Compound; Space group; System; Functional; Remark; Result
WNb; P2₁/m; -; DFT (LDA); -; DOS near EF (about ±0.2 eV) 0.649 states/eV per atom
rock-salt niobium carbide; Fm3̄m; (001) facet, 8.9 Å film; DFT-PBE; -; DOS near EF (about ±0.2 eV) 0.394 states/eV per atom
vanadium diantimonide (VSb₂); I4/mcm; (101) facet, 8.4 Å film; DFT-PBEsol; -; DOS near EF (about ±0.2 eV) 0.812 states/eV per atom
Ni₂GeSi; Pmn2₁; (010) facet, 15.8 Å film; DFT-PBEsol; -; DOS near EF (about ±0.2 eV) 0.437 states/eV per atom
rhombohedral Sb; R-3m; -; DFT (LDA); -; DOS near EF (about ±0.2 eV) 0.068 states/eV per atom
Pd₃Ti₂; Cmcm; -; DFT-PBEsol; -; DOS near EF (about ±0.2 eV) 0.805 states/eV per atom
Re2C; P63/mmc; (10-10) surface, 9.9 Å film; DFT-r2SCAN; -; DOS near EF (about ±0.2 eV) 0.431 states/eV per atom
MnS; Fm-3m; (110) surface, 8.5 Å film; DFT-PBEsol; -; "DOS near EF (about ±0.2 eV) 0.727 states/eV per atom; spin polarisation near the Fermi level -44.24 %; largest on-site spin moment 4.040 Bohr magnetons"
NiSi2; -; (111) film, about 9 Å thick; DFT-PBE; -; DOS near EF (about ±0.2 eV) 0.323 states/eV per atom
TaHfC₂; R3̄m; (112̄0) facet, 7.9 Å film; DFT-PBE; doubtful; DOS near EF (about ±0.2 eV) 0.269 states/eV per atom
Ag2CuSn; Pmn21; (100) surface, 7.1 Å film; DFT-PBEsol; -; DOS near EF (about ±0.2 eV) 0.322 states/eV per atom
FeNi₃; I4/mmm; (100) facet, 3.5 Å film; DFT-PBEsol; -; "DOS near EF (about ±0.2 eV) 1.225 states/eV per atom; spin polarisation near the Fermi level -67.47 %; largest on-site spin moment 2.968 Bohr magnetons"
Fe4SeTe3; Amm2; sheet, 2 layers; PBE+D3(BJ); -; "DOS near EF (about ±0.2 eV) 0.621 states/eV per atom; spin polarisation near the Fermi level 18.92 %; largest on-site spin moment 1.994 Bohr magnetons"
MoTiN₂; P3̄m1; (101̄0) facet, 9.9 Å film; vdW-DF-cx; -; DOS near EF (about ±0.2 eV) 0.437 states/eV per atom
WTiC; P3m1; (112̄0) facet, 7.5 Å film; DFT (LDA); -; DOS near EF (about ±0.2 eV) 0.805 states/eV per atom
HfTa2C3; I4/mmm; -; r²SCAN+SOC; -; DOS near EF (about ±0.2 eV) 0.273 states/eV per atom
TaScGe₄; F222; (110) facet, 4.5 Å film; DFT-PBE; -; DOS near EF (about ±0.2 eV) 0.474 states/eV per atom
body-centered cubic molybdenum; -; (001) facet, 9.5 Å film; DFT-r2SCAN; -; DOS near EF (about ±0.2 eV) 0.907 states/eV per atom
TiHfSi₂; Pmc2₁; (010) facet, 5.1 Å film; DFT-PBE; -; DOS near EF (about ±0.2 eV) 1.115 states/eV per atom
β-tin silicon; I4₁/amd; (001) facet, 12.4 Å film; RPBE; doubtful; DOS near EF (about ±0.2 eV) 0.400 states/eV per atom
3R-NbSe2; R3m; -; DFT-PBEsol; -; "DOS near EF (about ±0.2 eV) 0.865 states/eV per atom; avg. Fermi velocity vF 2.644 10⁵ m/s"
Cu₂AgNi; P2₁/m; (010) facet, 7.9 Å film; BLYP; doubtful; DOS near EF (about ±0.2 eV) 0.497 states/eV per atom
SnNi₃; Pmmn; (100) facet, 4.2 Å film; DFT (LDA); -; DOS near EF (about ±0.2 eV) 1.480 states/eV per atom
cadmium oxide (CdO); Fm3̄m; (001) facet, 12.0 Å film; DFT-PBE; -; DOS near EF (about ±0.2 eV) 0.061 states/eV per atom